Relaxed structures from a DFT study of an As dangling bond (backed by one As, one Ga and one In) near the interface of Al2O3 on As-terminated In0.5Ga0.5As(001)

They can include metastable forms and reference structures, such as a clean host or a free molecule. Learned potentials proposed many of the starting structures, and made any amorphous part.

A reaction's end (Al58As56Ga24H5In24O81S, net moment 1 μB), relaxed in r2SCAN:
249
Lattice="11.849 0 0 0 11.7451 0 -0.5169 -0.4714 31.2563" pbc="T T T"
As 7.915 2.146 0.23
As 4.098 4.721 0.205
As 7.98 7.553 0.233
H 0.174 0.311 0.254
As 1.367 1.23 0.341
As 10.62 4.87 0.398
H 5.233 5.72 0.394
As 0.608 6.576 0.525
As 9.549 9.787 0.491
As 3.465 9.351 0.629
In 5.809 8.677 1.507
Ga 8.61 0.07 1.697
In 5.703 2.941 1.676
Ga 2.752 11.419 1.717
In 11.707 2.958 1.781
Ga 8.893 5.887 1.838
Ga 2.599 5.786 1.885
In 11.459 8.649 1.97
As 4.137 1.308 3.07
As 7.305 10.176 3.13
As 10.083 1.414 3.179
As 7.343 4.384 3.157
As 4.183 7.22 3.186
As 1.327 10.124 3.283
As 1.472 4.211 3.38
As 10.027 7.193 3.55
Ga 8.672 2.858 4.636
In 5.721 11.635 4.633
Ga 2.854 2.725 4.722
In 5.694 5.738 4.712
Ga 2.795 8.663 4.666
In 11.601 11.632 4.715
In 11.707 5.682 4.843
Ga 8.622 8.756 4.764
As 7.328 1.355 6.11
As 4.128 10.17 6.134
As 1.419 1.312 6.166
As 4.168 4.215 6.195
As 10.016 4.246 6.208
As 1.453 7.229 6.194
As 7.263 7.246 6.187
As 10.025 10.178 6.208
Ga 8.669 -0.093 7.628
In 11.663 2.785 7.641
Ga 2.782 5.716 7.622
Ga 8.658 5.774 7.63
In 11.654 8.681 7.648
Ga 2.771 11.594 7.641
In 5.765 2.774 7.671
In 5.691 8.713 7.666
As 4.142 1.308 9.122
As 10.053 1.327 9.097
As 1.401 4.281 9.092
As 7.323 4.299 9.119
As 4.118 7.182 9.093
As 10.032 7.217 9.109
As 1.41 10.141 9.12
As 7.32 10.185 9.105
Ga 2.772 2.81 10.548
Ga 8.714 2.823 10.54
In 5.748 -0.13 10.631
In 11.65 -0.131 10.577
In 5.691 5.739 10.599
In 11.611 5.712 10.567
Ga 2.756 8.622 10.564
Ga 8.679 8.715 10.578
As 1.38 1.388 12.009
As 7.359 1.412 12.039
As 1.352 7.173 12.025
As 7.295 7.229 12.026
As 4.17 10.049 12.01
As 4.114 4.242 12.076
As 10.066 4.209 12.066
As 10.067 10.166 12.062
Ga 2.782 -0.157 13.318
Ga 8.646 5.712 13.42
Ga 8.753 -0.016 13.498
Ga 2.661 5.671 13.499
In -0.201 8.656 13.529
In -0.175 2.791 13.62
In 5.784 2.843 13.576
In 5.74 8.639 13.618
As 4.128 1.243 14.802
As 1.417 10.252 14.833
As 3.995 7.111 14.95
As 9.958 7.139 14.887
As 7.406 10.273 14.902
As 7.309 4.42 15.07
As 10.119 1.338 15.159
As 1.381 4.247 15.156
Ga 8.774 8.781 16.328
Ga 2.838 8.857 16.287
In 5.617 -0.203 16.381
Ga 2.772 2.516 16.424
Ga 8.69 2.928 16.476
In 11.516 5.782 16.494
In -0.099 -0.235 16.635
In 5.507 5.715 16.594
As 0.746 7.97 17.512
As 6.573 7.97 17.513
H 8.416 0.321 17.737
As 2.114 0.578 17.802
As 7.311 1.36 17.77
As 4.554 3.502 17.768
As 10.633 9.459 17.943
As 4.66 9.6 17.875
As 9.973 4.5 18.239
H 1.072 7.68 18.964
Al 2.994 3.951 19.442
O 9.595 -0.255 19.742
O 1.392 4.662 19.74
O 6.866 5.891 19.816
Al -0.18 3.74 19.851
Al 6.908 7.842 19.906
O -0.014 1.953 19.969
Al 8.621 5.704 19.966
Al 1.563 1.052 20.099
Al 7.459 1.742 20.197
O 6.931 9.615 20.183
O 4.511 0.363 20.308
O 8.762 7.479 20.398
Al 10.395 1.034 20.504
O 9.131 2.323 20.517
Al 8.321 10.665 20.526
O 3.807 5.163 20.558
Al 5.614 10.825 20.609
O 2.729 2.5 20.666
O 6.095 2.8 20.703
Al 4.493 1.975 20.757
Al 5.464 5.745 20.873
O 7.115 0.165 20.951
Al 2.114 5.844 21.034
O 5.444 7.514 21.077
O 1.133 -0.119 21.303
O 2.621 7.523 21.395
O 11.125 3.881 21.566
O 8.731 4.953 21.593
O 0.372 6.399 21.582
Al 9.836 8.242 21.657
O -0.323 8.901 21.856
O 9.11 9.861 21.889
Al 9.335 3.319 22.005
Al 4.132 8.322 21.994
O 4.727 10.038 22.001
O 10.491 0.709 22.278
O 6.236 5.131 22.4
Al 1.069 7.856 22.383
Al 0.632 10.411 22.399
O 4.408 2.664 22.492
Al 6.179 3.33 22.457
O 1.961 4.754 22.486
O 7.793 2.546 22.638
Al 0.162 4.995 22.61
Al 2.69 3.185 22.724
Al 7.926 5.895 22.912
O 9.282 7.16 22.987
O 1.92 9.395 23.032
Al 9.721 10.823 23.242
O 1.22 2.4 23.306
Al 11.398 1.797 23.356
Al 4.795 10.98 23.565
O 5.89 0.752 23.734
O 10.101 2.977 23.656
O 4.097 7.719 23.696
O 11.394 10.73 23.855
O 8.467 0.015 24.024
Al 7.476 1.476 24.014
O 3.53 0.521 24.092
O 1.235 7.275 24.073
O 7.086 7.048 24.222
O 6.117 3.154 24.306
O 11.423 5.162 24.297
Al 4.63 1.948 24.407
O 8.32 4.845 24.372
O 6.132 10.013 24.365
Al 2.58 8.561 24.545
O 9.038 9.432 24.538
O 3.211 3.299 24.595
Al 8.798 7.711 24.622
Al 5.387 7.186 24.765
O 3.763 9.973 24.827
Al 9.956 4.258 24.888
O -0.054 1.385 25.042
Al 7.705 10.449 24.987
Al 6.682 4.637 25.091
Al 1.502 2.389 25.198
O 5.116 5.48 25.241
Al 0.832 6.034 25.297
Al -0.169 -0.306 25.465
Al 3.009 -0.289 25.64
O 7.894 1.647 25.814
Al 3.61 4.617 25.775
O 2.496 5.907 25.919
O 1.364 10.737 25.905
O 9.547 6.969 25.97
Al 5.297 9.851 25.98
O 4.931 1.976 26.237
O 0.97 3.724 26.198
O 2.448 1.311 26.265
O 5.301 8.091 26.291
O 2.244 8.434 26.3
O 9.86 3.421 26.437
O 10.309 -0.002 26.562
Al 9.519 1.614 26.645
O 7.065 10.248 26.612
Al 6.548 2.332 26.739
O 6.814 4.091 26.736
O 0.313 6.681 26.871
O 4.385 11.118 26.865
Al 10.627 7.532 27.199
O 11.179 9.236 27.215
Al 1.151 9.559 27.3
O 3.51 3.874 27.423
Al 2.148 6.984 27.449
Al 3.506 2.062 27.491
Al 1.088 3.688 27.941
Al 5.195 7.619 28.021
O 3.822 6.533 28.242
Al 10.613 10.72 28.159
Al 9.679 3.717 28.272
Al 6.743 4.839 28.331
O 6.581 6.574 28.347
Al 7.634 10.044 28.291
O 0.497 11.197 28.311
O 6.855 2.042 28.414
O 9.344 1.964 28.4
O 8.348 8.493 28.438
O 1.845 2.17 28.574
O 1.772 8.454 28.635
Al 4.725 11.239 28.628
O 11.34 4.111 28.666
O 8.457 4.922 28.733
O 1.672 5.296 28.698
O 8.953 11.185 28.667
O 10.344 6.762 28.81
O 4.688 9.153 28.762
O 4.413 1.363 28.884
Al 3.61 4.897 28.962
O 6.481 11.2 29.034
Al 8.386 6.856 29.064
Al 1.593 0.492 29.235
Al 7.95 0.839 29.201
O 5.397 4.117 29.205
O 2.976 11.046 29.195
Al -0.092 5.717 29.371
Al 3.053 9.274 29.57
Al 5.634 2.376 29.69
H 10.768 8.355 29.855
S 10.96 9.608 30.321

A reaction's end (Al58As56Ga24H5In24O81S, net moment 1 μB), relaxed in r2SCAN:
249
Lattice="11.849 0 0 0 11.7451 0 -0.5169 -0.4714 31.2563" pbc="T T T"
As 4.07 4.678 0.191
As 1.76 1.504 0.3
As 7.867 2.092 0.265
As 7.925 7.596 0.283
As 10.538 4.777 0.382
H 5.147 5.739 0.429
As 0.542 6.472 0.525
As 3.389 9.336 0.579
As 9.253 9.573 0.789
In 11.669 2.709 1.571
In 5.648 8.604 1.59
Ga 2.657 11.447 1.614
In 5.589 2.9 1.692
Ga 8.334 -0.004 1.754
Ga 2.505 5.628 1.89
Ga 8.872 5.827 1.872
In 11.436 8.543 1.987
As 4.089 1.226 3.101
As 9.996 1.288 3.099
As 7.28 4.33 3.141
As 4.055 7.107 3.197
As 1.284 10.095 3.234
As 7.158 10.073 3.229
As 1.322 4.038 3.318
As 9.991 7.121 3.59
Ga 8.624 2.775 4.586
Ga 2.701 8.605 4.65
Ga 2.781 2.663 4.694
In 5.634 5.673 4.711
In 5.623 11.608 4.725
In 11.529 11.558 4.679
In 11.672 5.561 4.831
Ga 8.57 8.673 4.808
As 1.352 1.237 6.146
As 7.298 1.307 6.122
As 4.096 4.152 6.182
As 9.954 4.155 6.191
As 1.384 7.153 6.182
As 7.197 7.168 6.203
As 4.041 10.082 6.154
As 9.977 10.12 6.214
In 11.616 2.716 7.63
Ga 2.733 5.662 7.615
Ga 8.606 5.692 7.624
In 11.602 8.61 7.644
Ga 2.696 11.531 7.642
Ga 8.631 11.599 7.638
In 5.707 2.725 7.661
In 5.634 8.653 7.678
As 4.089 1.249 9.11
As 10.014 1.272 9.105
As 1.352 4.223 9.081
As 7.271 4.237 9.121
As 4.066 7.12 9.1
As 9.98 7.149 9.102
As 1.352 10.074 9.125
As 7.272 10.132 9.103
Ga 2.732 2.76 10.538
Ga 8.675 2.772 10.54
In 5.652 5.69 10.601
In 11.576 5.661 10.563
Ga 2.714 8.571 10.569
Ga 8.636 8.66 10.57
In 5.705 11.571 10.626
In 11.614 11.564 10.582
As 1.349 1.342 12.007
As 7.322 1.365 12.037
As 1.315 7.122 12.028
As 7.257 7.184 12.026
As 4.133 10.004 12.01
As 4.077 4.191 12.072
As 10.032 4.161 12.064
As 10.027 10.115 12.057
Ga 2.757 -0.193 13.321
Ga 8.621 5.674 13.413
Ga 8.725 -0.057 13.492
Ga 2.636 5.628 13.5
In 11.621 8.622 13.526
In -0.196 2.754 13.618
In 5.759 2.807 13.574
In 5.71 8.604 13.618
As 4.108 1.21 14.803
As 1.39 10.219 14.833
As 9.932 7.105 14.879
As 7.38 10.241 14.899
As 3.971 7.071 14.952
As 7.29 4.386 15.067
As 10.101 1.301 15.155
As 1.362 4.208 15.158
Ga 8.751 8.748 16.318
Ga 2.822 8.83 16.282
In 5.601 -0.231 16.386
Ga 2.76 2.482 16.43
Ga 8.68 2.899 16.469
In 11.503 5.762 16.481
In 5.502 5.691 16.595
In -0.114 11.485 16.643
As 0.726 7.947 17.51
As 6.557 7.953 17.512
H 8.412 0.294 17.733
As 2.108 0.546 17.807
As 7.309 1.336 17.774
As 4.554 3.474 17.766
As 10.608 9.431 17.933
As 4.636 9.574 17.872
As 9.98 4.498 18.243
H 1.04 7.645 18.962
Al 3.021 3.981 19.442
O 9.642 -0.217 19.728
O 1.423 4.697 19.738
Al -0.149 3.775 19.849
O 6.9 5.918 19.818
Al 6.941 7.873 19.9
O 0.026 1.99 19.967
Al 8.652 5.732 19.968
Al 1.595 1.08 20.098
Al 7.501 1.765 20.192
O 6.971 9.653 20.154
O 4.572 0.398 20.292
O 8.791 7.509 20.403
Al 10.433 1.074 20.496
O 9.167 2.358 20.511
O 3.844 5.197 20.548
Al 8.371 10.694 20.507
Al 5.672 10.866 20.621
Al 4.539 2.015 20.728
O 2.763 2.527 20.661
O 6.147 2.834 20.693
Al 5.5 5.78 20.874
O 7.172 0.193 20.964
Al 2.15 5.881 21.029
O 5.482 7.55 21.074
O 1.174 -0.082 21.312
O 2.661 7.557 21.394
O 11.164 3.913 21.568
O 8.771 4.989 21.598
O 0.41 6.436 21.581
Al 9.88 8.276 21.654
O -0.278 8.937 21.862
O 9.156 9.898 21.877
Al 9.374 3.353 22.003
Al 4.172 8.36 21.99
O 4.781 10.074 22.001
O 10.527 0.756 22.27
Al 6.224 3.366 22.446
O 6.277 5.168 22.399
Al 1.111 7.888 22.389
Al 0.68 10.443 22.402
O 4.455 2.702 22.473
O 1.999 4.787 22.478
O 7.837 2.584 22.638
Al 0.199 5.033 22.609
Al 2.736 3.22 22.708
Al 7.971 5.938 22.913
O 9.344 7.193 22.988
O 1.967 9.425 23.032
Al 9.766 10.87 23.229
Al 11.44 1.84 23.347
O 1.267 2.437 23.298
Al 4.854 11.016 23.563
O 5.941 0.789 23.728
O 10.139 3.015 23.657
O 4.147 7.753 23.691
O 11.44 10.787 23.846
O 8.524 0.066 24.032
Al 7.52 1.519 24.018
O 3.585 0.556 24.071
O 1.284 7.301 24.078
O 7.141 7.107 24.201
O 6.163 3.188 24.296
O -0.39 5.203 24.296
Al 4.679 1.985 24.399
O 8.363 4.892 24.382
O 6.194 10.058 24.368
Al 2.631 8.595 24.543
O 9.099 9.48 24.518
O 3.263 3.347 24.581
Al 8.853 7.759 24.617
Al 5.445 7.226 24.75
O 3.822 10.006 24.819
Al 9.999 4.293 24.887
O -0.014 1.447 25.043
Al 7.768 10.49 24.987
Al 6.729 4.659 25.093
Al 1.55 2.444 25.182
O 5.176 5.522 25.23
Al 0.883 6.051 25.306
Al -0.111 -0.247 25.452
Al 3.064 -0.249 25.618
O 7.93 1.687 25.828
Al 3.666 4.666 25.762
O 2.557 5.96 25.919
O 1.418 10.774 25.867
O 9.582 7.05 25.992
Al 5.358 9.883 25.976
O 2.501 1.356 26.228
O 4.981 2.016 26.229
O 1.025 3.801 26.171
O 5.362 8.122 26.282
O 2.3 8.483 26.299
O 9.902 3.467 26.444
O 10.359 0.052 26.554
Al 9.563 1.667 26.638
O 7.145 10.262 26.614
O 6.854 4.126 26.742
Al 6.589 2.365 26.766
O 4.453 11.163 26.842
O 0.361 6.728 26.872
Al 10.682 7.591 27.213
O 11.235 9.294 27.253
Al 1.218 9.623 27.29
O 3.577 3.928 27.408
Al 2.205 7.033 27.445
Al 3.54 2.114 27.471
Al 1.135 3.741 27.922
Al 5.262 7.653 28.014
Al 10.703 10.82 28.136
O 3.88 6.579 28.249
Al 9.724 3.751 28.294
Al 6.792 4.875 28.335
Al 7.708 10.088 28.297
O 0.589 11.262 28.26
O 9.39 1.994 28.399
O 6.91 2.114 28.45
O 6.648 6.615 28.359
O 1.895 2.224 28.512
O 8.412 8.545 28.515
O 1.84 8.511 28.628
Al 4.788 11.304 28.602
O -0.461 4.159 28.655
O 8.506 4.969 28.738
O 1.721 5.351 28.685
O 4.783 9.195 28.749
O 9.045 11.206 28.713
O 10.397 6.824 28.825
O 4.462 1.413 28.851
Al 3.657 4.936 28.957
O 6.554 11.266 28.999
Al 8.45 6.892 29.074
Al 8.003 0.875 29.215
O 5.442 4.176 29.228
O 3.052 11.077 29.165
Al 1.66 0.551 29.252
Al -0.044 5.765 29.352
Al 3.155 9.313 29.546
Al 5.651 2.421 29.706
H 10.807 8.573 30.044
H 0.613 9.552 30.307
S 11.144 9.824 30.439

A reaction's end (Al58As56Ga24H5In24O81S, net moment 1 μB), relaxed in r2SCAN:
249
Lattice="11.849 0 0 0 11.7451 0 -0.5169 -0.4714 31.2563" pbc="T T T"
As 3.982 4.699 0.095
As 1.418 1.1 0.328
As 7.995 7.499 0.279
As 8.422 1.747 0.403
As 10.568 4.696 0.387
H 5.201 5.545 0.42
As 0.576 6.381 0.481
As 3.464 9.286 0.591
As 9.493 9.394 0.688
In 5.971 2.676 1.289
In 5.761 8.565 1.582
In 11.586 2.737 1.778
Ga 2.569 5.645 1.844
Ga 2.863 11.347 1.765
Ga 8.611 11.489 1.794
Ga 8.931 5.755 1.892
In 11.633 8.432 1.938
As 4.274 1.292 2.962
As 7.338 4.188 3.044
As 4.151 7.067 3.18
As 10.118 1.138 3.266
As 1.436 4.041 3.309
As 1.378 10.024 3.28
As 7.235 10.023 3.251
As 10.086 7.106 3.547
Ga 2.909 2.634 4.642
Ga 8.686 2.704 4.588
In 5.735 5.57 4.632
Ga 2.817 8.548 4.67
In 5.683 11.577 4.654
In 11.729 5.535 4.823
Ga 8.64 8.617 4.794
In 11.686 11.477 4.807
As 7.336 1.257 6.113
As 4.131 10.069 6.14
As 1.503 1.224 6.156
As 4.185 4.117 6.16
As 10.017 4.114 6.173
As 1.457 7.109 6.177
As 7.267 7.091 6.159
As 10.04 10.046 6.236
In 11.694 2.681 7.603
Ga 2.804 5.619 7.601
Ga 8.673 5.652 7.611
In 5.719 8.601 7.634
Ga 8.686 11.554 7.624
In 5.773 2.686 7.659
In 11.673 8.554 7.661
Ga 2.801 11.502 7.657
As 4.164 1.224 9.131
As 10.074 1.243 9.078
As 1.415 4.19 9.07
As 7.33 4.208 9.113
As 4.131 7.097 9.076
As 10.036 7.104 9.107
As 1.419 10.05 9.115
As 7.328 10.087 9.09
Ga 2.785 2.734 10.539
Ga 8.733 2.742 10.525
In 11.633 5.62 10.56
In 5.705 5.665 10.587
Ga 2.773 8.543 10.556
Ga 8.691 8.63 10.564
In 5.772 11.529 10.626
In 11.665 11.535 10.566
As 1.386 1.321 12
As 7.375 1.342 12.029
As 1.363 7.101 12.016
As 7.299 7.163 12.018
As 4.178 9.982 12.007
As 10.072 10.097 12.048
As 10.075 4.135 12.061
As 4.12 4.177 12.066
Ga 2.793 11.532 13.312
Ga 8.659 5.654 13.406
Ga 8.768 -0.074 13.488
Ga 2.673 5.61 13.495
In -0.187 8.6 13.512
In -0.163 2.729 13.617
In 5.798 2.785 13.561
In 5.751 8.581 13.614
As 4.132 1.203 14.795
As 1.416 10.208 14.824
As 4 7.059 14.948
As 9.963 7.094 14.87
As 7.413 10.228 14.893
As 7.311 4.377 15.058
As 10.123 1.292 15.16
As 1.384 4.198 15.155
Ga 8.78 8.738 16.314
Ga 2.843 8.819 16.27
In 5.624 -0.242 16.368
Ga 2.775 2.471 16.425
Ga 8.693 2.897 16.467
In 11.52 5.751 16.483
In 5.524 5.682 16.596
In -0.093 11.472 16.635
As 0.748 7.938 17.506
As 6.574 7.952 17.508
H 8.408 0.303 17.747
As 2.113 0.545 17.81
As 7.304 1.343 17.765
As 4.544 3.48 17.78
As 10.632 9.422 17.932
As 4.647 9.573 17.858
As 9.956 4.523 18.247
H 1.071 7.642 18.957
Al 2.99 4.003 19.432
O 9.615 -0.208 19.728
O 1.389 4.714 19.734
O 6.869 5.935 19.828
Al -0.183 3.794 19.851
Al 6.91 7.89 19.903
O -0.011 2.008 19.951
Al 8.622 5.752 19.98
Al 1.561 1.101 20.087
Al 7.463 1.782 20.184
O 6.935 9.67 20.158
O 4.539 0.42 20.292
O 8.758 7.531 20.407
Al 10.397 1.093 20.488
O 9.126 2.376 20.514
O 3.808 5.22 20.539
Al 8.335 10.713 20.504
Al 5.635 10.884 20.619
Al 4.505 2.041 20.715
O 2.728 2.551 20.651
O 6.117 2.854 20.692
Al 5.464 5.801 20.875
O 7.137 0.212 20.959
Al 2.114 5.903 21.02
O 5.443 7.57 21.073
O 1.125 -0.053 21.303
O 2.621 7.581 21.383
O 11.135 3.916 21.577
O 8.736 5.01 21.614
O 0.371 6.451 21.574
Al 9.835 8.301 21.66
O -0.32 8.957 21.835
O 9.113 9.927 21.881
Al 9.326 3.367 22.009
Al 4.13 8.38 21.987
O 4.729 10.097 21.995
O 10.486 0.787 22.267
Al 6.182 3.385 22.446
O 6.231 5.187 22.401
Al 1.068 7.916 22.363
Al 0.628 10.464 22.381
O 4.418 2.725 22.466
O 1.974 4.824 22.479
Al 0.169 5.051 22.609
O 7.794 2.604 22.654
Al 2.708 3.252 22.696
Al 7.919 5.958 22.93
O 9.296 7.22 22.994
O 1.923 9.457 23.014
Al 9.71 10.916 23.225
Al 11.409 1.89 23.315
O 1.233 2.486 23.276
Al 4.789 11.042 23.557
O 5.883 0.804 23.744
O 10.096 3.044 23.663
O 4.094 7.769 23.69
O 11.386 10.786 23.83
O 8.473 0.116 24.042
O 3.526 0.586 24.089
Al 7.446 1.562 24.051
O 1.219 7.354 24.06
O 7.088 7.145 24.185
O 6.119 3.194 24.297
O 11.41 5.238 24.293
O 6.13 10.077 24.35
Al 4.635 2.006 24.422
O 8.302 4.915 24.407
Al 2.574 8.622 24.535
O 9.038 9.524 24.514
O 3.225 3.362 24.587
Al 8.792 7.802 24.612
Al 5.397 7.233 24.744
O 3.757 10.03 24.814
Al 9.952 4.322 24.889
O -0.028 1.454 24.989
Al 7.698 10.528 24.966
Al 6.679 4.637 25.134
Al 1.513 2.459 25.167
O 5.134 5.529 25.254
Al 0.801 6.135 25.29
Al -0.15 -0.221 25.41
Al 3.006 -0.233 25.631
Al 3.593 4.698 25.763
O 7.839 1.677 25.886
O 2.47 5.983 25.895
O 1.351 10.8 25.902
O 9.521 7.101 25.99
Al 5.3 9.9 25.96
O 2.444 1.373 26.247
O 0.957 3.78 26.171
O 4.943 2.044 26.262
O 5.313 8.142 26.268
O 2.23 8.51 26.296
O 9.841 3.483 26.438
O 10.346 0.11 26.535
Al 9.492 1.694 26.631
O 7.078 10.292 26.591
O 6.814 4.099 26.778
O 4.395 11.172 26.842
Al 6.532 2.344 26.896
O 0.279 6.795 26.858
Al 10.589 7.639 27.241
O 11.158 9.337 27.34
Al 1.15 9.633 27.318
O 3.465 3.956 27.408
Al 2.133 7.057 27.439
Al 3.487 2.146 27.465
Al 1.091 3.765 27.91
Al 5.216 7.673 27.997
Al 10.658 10.915 28.099
O 3.815 6.623 28.206
Al 9.673 3.758 28.297
Al 7.659 10.092 28.259
O 0.544 11.265 28.322
O 9.326 1.998 28.385
Al 6.735 4.887 28.35
O 6.588 6.623 28.352
O 8.331 8.533 28.461
O 6.835 2.142 28.617
O 1.835 2.243 28.559
O 11.339 4.174 28.643
O 1.642 5.414 28.632
O 1.781 8.53 28.641
Al 4.75 11.301 28.599
O 4.734 9.215 28.737
O 9.009 11.185 28.673
O 4.384 1.417 28.833
O 8.451 4.965 28.754
O 10.324 6.826 28.822
Al 3.58 5.006 28.953
O 6.517 11.275 28.992
Al 8.402 6.891 29.072
Al 1.668 0.563 29.226
O 5.342 4.227 29.181
O 3.02 11.083 29.195
Al 7.982 0.856 29.269
Al -0.102 5.799 29.314
Al 3.106 9.31 29.554
Al 5.457 2.501 29.767
H 9.281 9.164 30.49
H 0.187 9.785 30.867
S 11.173 10.818 31.038
